Simulation summary

Task: estimate the GW (G0W0@LDA) result for InGaAlP₃ in P3m1, trigonal.
Answer: calculated Eg (direct) 1.820 eV

Task: estimate the HSE06@PBE result for GeSi2O6 in C222 (+2.4% biaxial strain in the (001) plane).
Answer: calculated Eg (direct) 6.565 eV

Q: What does vdW-DF-cx give for Ge in P43212 (remark: doubtful: the k-points may have missed a band edge, or a crossing of bands)?
A: The calculated Eg (direct) is 0.463 eV.

Task: estimate the PBEsol result for Ba₂TiZrO₆ in Fm3̄m, cubic.
Answer: calculated Eg (direct) 2.303 eV

Task: estimate the LDA result for barium orthostannate in Pnma, orthorhombic (at 6 GPa).
Answer: calculated Eg (direct) 2.964 eV

Task: estimate the GW (G0W0@PBE) result for lithium fluoride.
Answer: calculated Eg (direct) 13.30 eV
When it is measured, the band gap is 14.2 eV (single crystal, direct).

Q: What does PBE give for Pd₃Nb₂Se₈ in Pbam, orthorhombic (at 1.5 GPa)?
A: The calculated Eg (direct) is 0.480 eV.

Q: What does RPBE give for CdZn3SeTe3 in Pmm2?
A: The calculated Eg (direct) is 0.841 eV.